DFT results

r2SCAN+U gives chromium(II,III) fluoride (space group C2/c) (at 300 kelvin) a median mean free path Λ of thermal energy carriers of 5.1 nm, a median vg of heat-carrying phonons of 2.7 km s⁻¹ and a median heat-carrier lifetime of 2.2 ps.

r2SCAN+rVV10 gives Cu2HgSnTe2S2 (space group Fmm2) (remark: may be too low, without LO-TO splitting) a highest phonon frequency ω_max of 306 cm⁻¹.

r2SCAN+rVV10 predicts that HgCd4Te5 (space group R3m) has a phonon contribution to the Helmholtz free energy (T = 50 K) of 15 meV atom⁻¹, a phonon contribution to the Helmholtz free energy (T = 100 K) of 6 meV atom⁻¹, a phonon contribution to the Helmholtz free energy (T = 200 K) of -28 meV atom⁻¹, a phonon contribution to the Helmholtz free energy (T = 298 K) of -74 meV atom⁻¹, a phonon contribution to the Helmholtz free energy (T = 600 K) of -259 meV atom⁻¹ and a phonon contribution to the Helmholtz free energy (T = 1000 K) of -564 meV atom⁻¹.

r2SCAN + SOC gives electrons as charge carriers in Ca₂YBiO₆ (space group R3) an absolute Seebeck coefficient S(T = 900 K) at doping level N = 1e+18 cm⁻³ of -714 uV/K, an absolute Seebeck coefficient S(T = 900 K) at doping level N = 1e+19 cm⁻³ of -516 uV/K, an absolute Seebeck coefficient S(T = 900 K) at doping level N = 1e+20 cm⁻³ of -324 uV/K and an absolute Seebeck coefficient S(T = 900 K) at doping level N = 1e+21 cm⁻³ of -153 uV/K.

DFT-r2SCAN gives BaGa₄O₇ (space group Pmn2₁) a square root of the a-axis mean-square displacement of Ba at 298 K of 0.127 angstrom, a √⟨u_b²⟩ of Ba at 298 K of 0.138 angstrom, an rms thermal displacement of Ba atoms parallel to c at 298 K of 0.113 angstrom, a square root of the a-axis mean-square displacement of Ga at 298 K of 0.084 angstrom, a √⟨u_b²⟩ of Ga at 298 K of 0.090 angstrom and an rms thermal displacement of Ga atoms parallel to c at 298 K of 0.085 angstrom.

r2SCAN + SOC gives p-type transport in cesium uranyl bromide (space group P2₁/c) (remark: The holes are so heavy that they may hop rather than move in bands, which the calculation assumes) an absolute Seebeck coefficient S(T = 300 K) at doping level N = 1e+18 cm⁻³ of 723 uV/K, an absolute Seebeck coefficient S(T = 300 K) at doping level N = 1e+19 cm⁻³ of 525 uV/K, an absolute Seebeck coefficient S(T = 300 K) at doping level N = 1e+20 cm⁻³ of 326 uV/K and an absolute Seebeck coefficient S(T = 300 K) at doping level N = 1e+21 cm⁻³ of 122 uV/K.

DFT-r2SCAN predicts that YbCoGe₂ (space group Cmcm) has a mean Yb on-site force constant of 77 N/m, a mean Co on-site force constant of 168 N/m and a mean Ge on-site force constant of 133 N/m.

r2SCAN+U predicts that Sr₆CoRu₂O₁₂ (space group C2/m) has a mean Sr on-site force constant of 108 N/m, a mean Co on-site force constant of 209 N/m, a mean Ru on-site force constant of 591 N/m and a mean O on-site force constant of 167 N/m.